Computed values

With r2SCAN with spin-orbit coupling, we obtain for BiSbTe3 (P2/m) a signed inversion gap at the r2SCAN level (positive if normal, negative if inverted) of -0.27 eV.